Within vdW-DF-C09, ZnNiBi2 [No. 164] is found to have a Debye temperature from elastic wave velocities of 215.3 K. Within r²SCAN, perovskite RbMnF3 [No. 221] is found to have a Debye temperature from elastic wave velocities of 381.2 K. Experiment gives RbMnF3 (Pm-3m) a Debye temperature of 376.7 K (cubic perovskite, 300 K, from elastic constants, from Hill-average sound velocities, ultrasonic pulse). ordered Al0.5Ga0.5P0.625As0.375 [No. 8] was studied in PET-OMat-S (machine-learned potential), where its Debye temperature from elastic wave velocities equals 412.3 K. Si8C7Ge [Pm] was studied in PET-OMAD-S (machine-learned potential), where its Debye temperature from elastic wave velocities equals 930.6 K.